DFT results

α-quartz SiO2(0001) with 9.7 F per nm², etch step (*O)SiF3 + ClF3(g) → *OClF2 + SiF4(g) (ClF3 breaking the last Si-O back bond; once the site has reacted with 1 HF), 1.44 nm² cell
functional: r2SCAN+rVV10
remark: this method missed its lab check on barriers; a higher saddle may lie on the way; a lower path may exist; the saddle covers only a later part of the step
barrier height ΔE‡ above the adsorbed pre-reaction complex: 1.59 eV
energy of the transition state with respect to the infinitely separated reactants: 1.29 eV
largest forward energy span between any two states of the reaction profile, including desorption: 1.59 eV

Si(111) capped by a monolayer of Cl, one on each topmost Si, etch step (*Si)3SiCl + H2O(g) + H2O(g) → (*Si)3Si(OH) + HCl(g) + H2O(g) (H2O replacing Cl, with a second H2O as the proton's relay), 1.15 nm² cell
functional: ωB97M-V//r2SCAN+rVV10
remark: r2SCAN+rVV10 missed its lab check on barriers
barrier height measured from the adsorbed state: 0.99 eV
ETS − E_separated reactants: 0.54 eV
reverse activation energy from the adsorbed products: 1.00 eV

Ge(100)-(2×1), with one SH and one H on each dimer, and every SH on the same side of the row, etch step (*Ge)2(*GeH)Ge(SH) + H2O(g) + H2O(g) → (*Ge)(*GeH)Ge(OH)(SH) + *GeH + H2O(g) (H2O breaking the Ge-Ge back bond, with a second H2O as the proton's relay), at a site where one Ge atom starts bonded to S at 2.26, Ge at 2.45, Ge at 2.46, Ge at 2.50 Å, 1.28 nm² cell
functional: r2SCAN+rVV10
remark: this method missed its lab check on barriers
barrier height measured from the adsorbed state: 2.09 eV
ETS − E_separated reactants: 1.07 eV
reverse activation energy from the adsorbed products: 0.95 eV